BeCoSiO₄ in I-4, #82, double counting: following, kelvin: 600 by PBEsol+DMFT at 600 K → mean long-time local moment on cobalt in dynamical mean-field theory 2.9 μB
CsCoCl₃ (cesium cobalt trichloride) in P6₃/mmc, #194, double counting: following, kelvin: 600 by PBEsol+DMFT at 600 K → mean long-time local moment on cobalt in dynamical mean-field theory 2.9 μB